all-amorphous Al$_2$O$_3$-on-InGaZn$_4$O$_7$ stack, added F atom (bonded to 2 In at 2.10 to 2.14 Å with an angle of 106°; 1.0 Å into the amorphous InGaZn4O7 from the interface) at an O vacancy with added F (charge +1; 1.0 Å into the amorphous InGaZn4O7 from the interface) in a stack
functional: r2SCAN ΔSCF on HSE06 geometries
remark: atoms' shifts narrowly missed their lab check; one small model of the interface; includes a wider rearrangement of the stack
F 1s BE vs. amorphous InGaZn$_4$O$_7$ VBM (calibrated to one measured line): 683.64 eV

AlN(0001) with 0.75 F per top-layer Al atom, surface F atom (bonded to Al; 0.3 Å below the adsorbate-free surface's top heavy atom) beside intact adsorbed CO, θ = 1.00 nm⁻²
functional: r2SCAN ΔSCF on r2SCAN+rVV10 geometries
remark: its lab check passed, but had no case like this; the slab has an unscreened polarization field; the slab's own field lowers the top's lines by roughly 0.55 eV against the substrate's; a bond of the surface opens
binding energy E$_b$ of the fluorine 1s level with respect to the vacuum level of the surface without adsorbates (calibrated to one measured line): 691.11 eV

bare monoclinic ZrO2(-111), F atom (bonded to C, and to Zr of the surface) of intact adsorbed CF4, coverage 0.75 per nm²
functional: HSE06 ΔSCF on r2SCAN+rVV10 geometries
remark: its lab check passed, but had no case like this
binding energy E$_b$ of the fluorine 1s level with respect to the vacuum level of the surface without adsorbates (calibrated to one measured line): 694.82 eV

bare (0001)-oriented slab of hexagonal La$_2$O$_3$, F atom (bonded to C; one of 5 alike) of intact adsorbed hexafluoroacetylacetone (enol), θ = 0.83 nm⁻²
functional: HSE06 ΔSCF on r2SCAN+rVV10 geometries
remark: its lab check passed, but had no case like this; a little less sure, as it converged slowly
binding energy E$_b$ of the fluorine 1s level with respect to the vacuum level of the surface without adsorbates (calibrated to one measured line): 692.75 eV

bare Si(111), with adatoms and rest atoms (2×2), F atom (bonded to Si of the surface) of reacted HF (split into F (on Si) and H (on Si)), coverage 0.65 per nm²
functional: r2SCAN ΔSCF on r2SCAN+rVV10 geometries
remark: the real surface's full reconstruction is left out; other products may be lower
binding energy E$_b$ of the fluorine 1s level with respect to the vacuum level of the surface without adsorbates (calibrated to one measured line): 690.62 eV

SiO2 on the polar faces of 4H-SiC, added F atom (bonded to 2 Si at 1.69 to 1.84 Å with an angle of 167°; 1.0 Å into the amorphous SiO2 from the interface at the Si face (0001) of 4H-SiC) at an O vacancy with added F (charge +1; 0.9 Å into the amorphous SiO2 from the interface at the Si face (0001) of 4H-SiC) in a stack
functional: HSE06 ΔSCF
remark: atoms' shifts narrowly missed their lab check; one small model of the interface
F 1s core-electron binding energy (CEBE) from the 4H-SiC VBM, with one-line calibration to experiment: 687.43 eV

surface-fluorinated (-111)-oriented monoclinic HfO$_2$ (fluorine areal density 18.3 nm⁻²), surface F atom (bonded to Hf, and to Hf of the adsorbate; 0.5 Å above the adsorbate-free surface's top heavy atom) beside intact adsorbed HfCp(NMe2)3, θ = 0.76 nm⁻²
functional: PBEsol ΔSCF on r2SCAN+rVV10 geometries
remark: its lab check passed, but had no case like this; the surface is metastable, as it has a lower form; a bond of the surface opens
binding energy E$_b$ of the fluorine 1s level with respect to the vacuum level of the surface without adsorbates (calibrated to one measured line): 692.46 eV

bare Al(111) surface, F atom (bonded to Mo; F-Mo 1.85 Å) of intact adsorbed MoF6, θ = 0.91 nm⁻²
functional: RPBE ΔSCF on r2SCAN+rVV10 geometries
remark: its lab check passed, but had no case like this; at best metastable, as a reacted form is lower
F 1s core-level binding energy (CLBE, Fermi-level reference, aligned to one measured peak): 683.97 eV

fluorinated wurtzite ZnO(10-10) slab, 11.9 F per nm², F atom (in ClF; bonded to Cl) of reacted ClF3 (split into ClF2 (on O and Zn) and F (on Zn)), θ = 0.75 nm⁻²
functional: HSE06 ΔSCF on r2SCAN+rVV10 geometries
remark: its lab check passed, but had no case like this; the surface is metastable, as it has a lower form; other products may be lower; less sure, as electrons probably drifted into a level that the hole pulls down
binding energy E$_b$ of the fluorine 1s level with respect to the vacuum level of the surface without adsorbates (calibrated to one measured line): 693.10 eV

fully strained Al$_{0.25}$Ga$_{0.75}$N on (0001) GaN, added F atom (bonded to 3 Ga at 2.19 Å; 1.6 Å into the GaN from the interface at the Ga face (0001) of GaN) at an N vacancy with added F (charge +2; 1.6 Å into the GaN from the interface at the Ga face (0001) of GaN) in a stack
functional: r2SCAN ΔSCF on HSE06 geometries
remark: atoms' shifts narrowly missed their lab check; one small model of the interface; the alloy is an ordered stand-in
F 1s core-level energy below the GaN valence band maximum, with one-point calibration to experiment: 685.70 eV

bare amorphous Al2O3, F atom (bonded to Al of the surface) of reacted WF6 (split into F5W (on Al and O) and F (on Al)), coverage 0.90 per nm²
functional: HSE06 ΔSCF on r2SCAN+rVV10 geometries
remark: its lab check passed, but had no case like this; one small patch, and a learned potential made the glass; other products may be lower
binding energy E$_b$ of the fluorine 1s level with respect to the vacuum level of the surface without adsorbates (calibrated to one measured line): 690.44 eV

bare Pt(111) surface, F atom (bonded to C; one of 6 alike) of intact adsorbed hexafluoroacetylacetone (enol), θ = 0.94 nm⁻²
functional: RPBE ΔSCF on r2SCAN+rVV10 geometries
remark: its lab check passed, but had no case like this
F 1s core-level binding energy (CLBE, Fermi-level reference, aligned to one measured peak): 686.77 eV

SiO$_2$(101) (α-cristobalite, 4.9 F nm⁻²), surface F atom (bonded to C of the adsorbate; 0.3 Å above the adsorbate-free surface's top heavy atom) beside reacted CF2 (turned into CF3 (with F from the slab, on Si)), θ = 0.61 nm⁻²
functional: HSE06 ΔSCF on r2SCAN+rVV10 geometries
remark: its lab check passed, but had no case like this; other products may be lower
binding energy E$_b$ of the fluorine 1s level with respect to the vacuum level of the surface without adsorbates (calibrated to one measured line): 693.64 eV

amorphous HfO$_2$ film with TiN(001) top and bottom electrodes, added F atom (bonded to 1 Ti at 2.03 Å and 2 Hf at 2.10 to 2.24 Å; 1.7 Å into the amorphous HfO2 from the electrode's outer plane) at interstitial F (1.7 Å into the amorphous HfO2 from the electrode's outer plane) in a stack
functional: PBEsol ΔSCF on r2SCAN geometries
remark: atoms' shifts narrowly missed their lab check; one small model of the interface; the stack has a lower, rebuilt form; includes a wider rearrangement of the stack; atoms move off their sites; the oxide's binding energies are probably too high
F 1s XPS peak position in binding energy (E$_F$ = 0, calibrated to one measured peak): 686.24 eV

hydroxyl-covered anatase TiO$_2$(001) with a terminal OH density of 4.7 × 10¹⁴ cm⁻², F atom (bonded to Mo, and to Ti of the surface; F-Mo 2.06 Å, F-surface Ti 2.07 Å) of intact adsorbed MoF6, θ = 0.78 nm⁻²
functional: HSE06 ΔSCF on r2SCAN+rVV10 geometries
remark: its lab check passed, but had no case like this; the real surface's full reconstruction is left out; at best metastable, as a reacted form is lower
binding energy E$_b$ of the fluorine 1s level with respect to the vacuum level of the surface without adsorbates (calibrated to one measured line): 690.69 eV

bare GaAs(110), F atom (bonded to W; one of 6 alike) of intact adsorbed WF6, coverage 0.74 per nm²
functional: r2SCAN ΔSCF on r2SCAN+rVV10 geometries
remark: its lab check passed, but had no case like this; less sure, as electrons probably drifted into a level that the hole pulls down
binding energy E$_b$ of the fluorine 1s level with respect to the vacuum level of the surface without adsorbates (calibrated to one measured line): 690.11 eV